Simulation summary

crystal & case & functional & remark & result \\
\hline
hydroxylated α-quartz SiO2(0001) (9.7 geminal silanols per nm²) with 9.7 OH per nm² exchanged for Cl & reaction OH(surface) + HCl(g) → Cl(surface) + H2O(g), A = 1.44 nm² per surface cell & r2SCAN+rVV10 & not checked against measurements; a rebuilt layer, which a real surface needn't reach & mean ΔE_rxn from zero up to this coverage 0.56 eV; mean reaction energy between 6.3 nm⁻² and this coverage 0.71 eV \\
InGaZnO4 (amorphous, low density, 5.53 g/cm³) & O atom (bonded to 1 In and 2 Ga; 2.73 Å from the defect) at an O vacancy holding two H (charge +2; as one H on metal and a hydroxyl; the missing O was bonded to 2 In and 2 Zn; nearest metals In at 1.9 Å, In at 2.1 Å, Zn at 2.4 Å, Zn at 3.1 Å and Ga at 3.6 Å) & r²SCAN & not checked against measurements; a learned potential made the glass; without the cell's charged background, about 0.2 eV higher per unit of positive charge; with the core hole its sign may differ & initial-state O 1s core-level binding energy shift relative to the O average in the defect-free film 0.32 eV; initial-state contribution to the O 1s binding energy shift, referenced to the same atom with no defect present 0.31 eV \\
N2H4 + O → NH2NH + OH reaction with all species adsorbed on Mo(111) & - & rev-vdW-DF2 & not checked against measurements & surface reaction energy ΔE, each adsorbate in its own cell -0.53 eV \\
H-Si(111) surface with each top Si atom singly terminated & etch step (*Si)Ge(OH)3 + HF(g) → *SiH + GeF(OH)3(g) (HF breaking the last Ge-Si back bond), 1.15 nm² slab model & HSE06-D3(BJ)//r2SCAN+rVV10 with a ωB97M-V cluster correction & not checked against measurements & energy of adsorption before reaction (negative = favourable) -0.54 eV; ΔE (separated reactants → separated products) 0.01 eV; energy of reaction from infinitely separated reactants to surface-bound products prior to desorption -0.28 eV; desorption energy of the gas-phase product 0.29 eV \\
added fluorine atom in amorphous Ti35Al15N50 & avg. over cells, w/o ZPE & RPBE on rescaled r2SCAN geometries & not checked against measurements; a most stable site has a host atom moved to another place, and a lower one may have been missed; a learned potential made the glass & solution energy per atom at the energetically most favourable site, relative to F2(g) -4.29 eV \\
reaction Ti(CH3CH(CH3)O)(NH2)* → Ti(CH3CH(CH3)O)(NH)* + H* on N/Ti-terminated TiN(100) & - & optB88-vdW//rev-vdW-DF2 & this method puts whole depositions too far uphill & surface reaction energy ΔE, each adsorbate in its own cell 0.64 eV \\
formation of COOH* and H* from HCOOH* on the Ru(0001) slab with EtCp preadsorbed at a surface density of 1.9 nm⁻² & lateral cell area: 1.59 nm² & harmonic transition-state theory on optB88-vdW//rev-vdW-DF2 & the same calculation in rev-vdW-DF2 missed its lab check on clean surfaces' barriers & log10 of the forward rate constant in s⁻¹ at 200 °C 8.9; log10 of the forward rate constant in s⁻¹ at 300 °C 9.6; log10 of the forward rate constant in s⁻¹ at 400 °C 10.0; log10 of the site-normalized backward rate constant in s⁻¹ at unit coverages, 300 °C 3.1 \\
β-phase Si3N4(0001) covered by 6.0 OH and 6.0 NH per nm² & reaction OH* + Hacac → acac* + H2O (Hacac = acetylacetone (enol)), slab cell with a surface area of 1.50 nm² & HSE06-D3(BJ)//r2SCAN+rVV10 & r2SCAN+rVV10 missed its lab check on barriers; the slab has a lower form & activation barrier from the adsorbed state 2.16 eV; apparent activation energy relative to the separated reactants 1.38 eV \\
amorphous In-Ga-Zn oxide (In:Ga:Zn = 2:1:1) & O atom (bonded to 2 In and 1 Ga; 3.24 Å from the defect) at an O vacancy (charge 0; the missing O was bonded to 1 In, 1 Ga and 1 Zn; nearest metals Ga at 1.4 Å, In at 1.8 Å, Zn at 2.0 Å, In at 3.6 Å and In at 3.8 Å) & r²SCAN & not checked against measurements; a learned potential made the glass; with the core hole its sign may differ & initial-state O 1s core-level binding energy shift relative to the O average in the defect-free film -0.28 eV; initial-state contribution to the O 1s binding energy shift, referenced to the same atom with no defect present -0.04 eV \\
Ni(PF3)4* on Al/Ni-terminated NiAl(110) & - & optB88-vdW//rev-vdW-DF2 & the same calculation in rev-vdW-DF2 missed its lab check & adsorption energy ΔE_ads (exothermic negative) -0.63 eV; ΔEf [Ni(s), HF(g), PH3(g), H2(g) reference] -8.69 eV \\
fluorinated α-Al2O3(0001), with 15.3 F per nm² & reaction Al* + F* + SiCl4(g) → AlCl* + SiFCl3(g) at a top Al atom (originally bonded to 3 O and 3 F), 1.37 nm² cell & RPBE//r2SCAN+rVV10 & not checked against measurements & reaction energy of ligand uptake 0.83 eV \\
Pca2₁ HfO2 & (011) orientation, -2% biaxial strain, uniform P reversal, +P → tetragonal → -P & HSE06 on r2SCAN+rVV10 geometries & not checked against measurements & ΔEsw (switching barrier) 67.1 meV per formula unit \\